Computed values

low-density amorphous InGaZnO<sub>4</sub> (4.75 g/cm³), O atom (neighbours Zn at 1.98 Å (which has 4 O), In at 2.10 Å (4 O), Zn at 2.11 Å (4 O), In at 2.17 Å (5 O); 2.49 Å from the defect) at an O vacancy (charge +2; the missing O was bonded to 1 In, 1 Ga and 1 Zn; nearest metals Ga at 2.1 Å, In at 2.5 Å, Zn at 2.5 Å, In at 3.3 Å and Ga at 3.4 Å) by r2SCAN (remark: such values missed their lab check; a learned potential made the glass) -> quadrupole coupling C_Q of ¹⁷O -2.65 MHz, field-gradient asymmetry η 0.81